{"formula": "TaNbCo4", "sg": "#216", "case": "non-spin-polarized", "xc": "DFT-PBE", "calculated band gap Eg [eV]": 0.00}